With DFT (r2SCAN), we obtain for In2ScYN4 in R-3m, no. 166 (under uniaxial strain of -1.5% in the [11-20] direction) a frequency of the lowest Γ-point optical mode (negative values denote imaginary frequencies) of 84.08 cm^-1, an average high-frequency dielectric constant of 7.998 and a polarization-averaged long-wavelength refractive index of 2.828.
With SevenNet-0 (machine-learned potential), we obtain for WTi2CrN4 in P-3m1 (remark: not the ground state) a frequency of the lowest Γ-point optical mode (negative values denote imaginary frequencies) of -80.17 cm^-1.
With PET-OMAD-S (machine-learned potential), we obtain for Au3In2Sb in C2/m a frequency of the lowest Γ-point optical mode (negative values denote imaginary frequencies) of -30.74 cm^-1.
Calculations on ordered GaAs0.5Sb0.5 in P-4m2, no. 115 (same cell size and shape as In2AsSb) with DFT-PBEsol yield a frequency of the lowest Γ-point optical mode (negative values denote imaginary frequencies) of 68.78 cm^-1.